First-principles data

When an O atom (bonded to Ru) of intact adsorbed RuO4 on amorphous Si3N4 slab terminated by NH2 (4.3 nm⁻²) and NH (4.3 nm⁻²) (surface coverage 0.86 nm⁻²) is calculated with HSE06 ΔSCF on r²SCAN+rVV10 geometries (remark: its lab check passed, but had no case like this; one small patch, and a learned potential made the glass; the surface is metastable, as it has a lower form; a bond of the surface opens; less sure, as electrons probably drifted into a level that the hole pulls down; about the mean of a spin-split line), the EB(O 1s) (adsorbate-free surface E_vac = 0, calibrated to one experimental line) is 533.82 eV.